Simulation summary

Task: estimate the HISS result for a film, in (100) orientation, of YNi₂Zn₄ (≈10-Å-thick layer with the outermost Zn substituted by Ag, indices in the ordered crystal's lattice basis).
Answer: DOS near E_F (about ±0.2 eV) 0.518 states/eV per atom